DFT results

Q: What does DFT-PBEsol give for O diffusion in bulk bcc W (remark: the same calculation in r2SCAN missed its lab check)?
A: The interstitial O migration barrier is 0.20 eV.

Q: What does DFT-PBEsol give for O diffusion along the coincidence interface of Cu(111) with Ta-terminated trigonal Ta2N(0001) (domain-matched at 13:9 surface unit cells, 13.9° twist, Ta2N carrying strains of -1.2% and -1.2%) (remark: the same calculation in r2SCAN missed its lab check; an idealized interface)?
A: The energy barrier for interstitial oxygen migration parallel to [-101] is 1.38 eV and the energy barrier for interstitial oxygen migration parallel to [1-21] is 1.38 eV.

Task: estimate the RPBE result for O diffusion along the coincidence interface of Cu(111) with N-terminated WC-type TaN(0001) (matched at 4:3 surface cells, rotated by 30°, TaN strained by -0.6% and -0.6%) (remark: the same calculation in r2SCAN missed its lab check; an idealized interface).
Answer: energy barrier for interstitial oxygen migration parallel to [-101] 0.50 eV and energy barrier for interstitial oxygen migration parallel to [1-21] 0.50 eV